MnNiSeS3 [No. 8] was studied in rev-vdW-DF2, where its atomic volume equals 16.9 Å³ per atom.
C7H3F2As [No. 11] was studied in r²SCAN+D3(BJ) (remark: doubtful), where its directional harmonic mean hole mass ⟨1/mh*⟩⁻¹ equals 2.816 m0.
Within DFT-HSE06, ZnTiGa2 [No. 123] is found to have a formation energy of -0.41 eV/atom.
Pt4Mg3Al [I4/mmm] was studied in SevenNet-0 (machine-learned potential), where its bulk modulus B0 equals 139 GPa.